Q: What does HSE06 give for hydrogen at an interstitial site adjacent to zirconium incorporated on the aluminum sublattice in α-Al2O3 [R-3c] (charge -2, spin 1, about C3 symmetry, nucleus: Zr with 1 H at 1.78 Å and 6 O at 2.15 to 2.26 Å, part of the defect and with the most spin)?
A: The spin density integrated over the atom's Voronoi cell is 1.209 electrons, the integrated s spin density inside the atomic PAW sphere is 0.088 electrons, the integrated p spin density inside the atomic PAW sphere is -0.002 electrons, the d-orbital spin population in the atom's PAW sphere is 0.945 electrons and the f component of the site's PAW-sphere spin magnetisation is 0.001 electrons.

Task: estimate the HSE06 on r2SCAN geometries result for hexagonal AlN (P63mc) with Tl substituting for 2.78% of the Al atoms (1.3×10²¹ cm⁻³) (periodic array of neutral dopants, at the undoped r2SCAN lattice, no spin-orbit coupling) (remark: not checked against measurements).
Answer: relative conduction band velocity at EF assuming one electron per dopant (doped over undoped, with the dopant-array band-folding correction) 0.93, spectral weight of the unfolded conduction band at the level corresponding to one electron per dopant 83 %, Tl character of the CB (at EF for 1 e⁻ per dopant) 5.0 % and conduction-band character from the original atom on the dopant site before substitution, at the one-electron-per-dopant Fermi level 1.8 %

Task: estimate the r2SCAN result for an O atom (bonded to 4 Zn; 3.96 Å from the defect) at interstitial H (charge -1; as H on metal; nearest metals Zn at 1.7 Å, Zn at 1.8 Å, Zn at 2.8 Å, Zn at 3.3 Å and Zn at 3.4 Å) in amorphous ternary oxide containing gallium and zinc in a mole ratio of 1 to 5 (remark: not checked against measurements; a learned potential made the glass; usually not the lowest form at this charge; without the cell's charged background, about 0.2 eV higher per unit of positive charge; with the core hole its sign may differ).
Answer: initial-state O 1s core-level binding energy shift relative to the O average in the defect-free film -0.21 eV and initial-state O 1s core-level binding energy shift relative to the same atom in the defect-free structure -0.25 eV

Q: What does RPBE at r2SCAN's lattice give for zirconium incorporated on the scandium sublattice adjacent to nitrogen incorporated on the oxygen sublattice in cubic Sc2O3 [Ia-3] (charge 0, C1 symmetry)?
A: The N-Zr bond distance at the defect site is 2.025 angstrom.